Q: What does DFT (PBEsol) give for a (10-11) slab of Y2TeO6 (space group R-3) (19.5 Å film)?
A: The surface energy is 0.77 J/m2.

Q: What does DFT (PBEsol) give for Mo2Co2Ni (space group I4/mmm)?
A: The volume is 12.3 Å³/atom.

Task: estimate the HSE06@PBE result for a (010) slab of HfSnO4 (space group P2_1/c) (9.6 Å film).
Answer: calculated smallest direct gap 4.108 eV

Q: What does PW91 give for a lanthanum-for-barium substitution in Ba2SrO3 (space group P-3m1) (12.5% La) (remark: doubtful)?
A: The net spin moment of the cell is 0.322 μB and the largest spin moment on one atom is 0.022 μB.

Task: estimate the PBE+D3(BJ) result for a neutral S vacancy in 2H-WS2 (space group P63/mmc) (under +2% of biaxial strain in the (0001) plane, 24-atom cell, W-rich).
Answer: formation energy 2.33 eV

Q: What does SevenNet-l3i5 (machine-learned potential) give for VNbO4 (space group I4_1md)?
A: The volume is 11.7 Å³/atom.

Task: estimate the PBEsol+D3(BJ) result for a sheet of ordered InSe0.5S0.5 (space group R3m) (2 layers) (remark: doubtful).
Answer: electron affinity 4.95 eV

Q: What does HSE06 hybrid DFT give for Li3Al2GaS6 (space group C2) (remark: doubtful: it includes the strain energy of another functional's geometry)?
A: The energy of mixing from LiAlS2 and LiGaS2 in the P-4m2 structure is 0.939 meV/atom.